First-principles data

vdW-DF-cx run on Sr2SBr2 (R-3m) (remark: without LO-TO splitting) finished: highest optical phonon frequency at Γ = 232 cm^-1